PBEsol on r²SCAN+rVV10 geometries run on Zr-site-substituted SrZrO3 in the perovskite structure (1 Ge per 8 f.u.), stress-free, space group P-1, pseudocubic axes a ≤ b ≤ c (remark: not checked against measurements) finished: average Born effective charge of Ge along the a axis = 4.86 e, average Born effective charge of Ge along the b axis = 4.84 e, mean cc component of the Born effective charge tensor of Ge = 4.88 e, average Born effective charge of O along the a axis = -2.75 e, average Born effective charge of O along the b axis = -2.76 e, mean cc component of the Born effective charge tensor of O = -2.76 e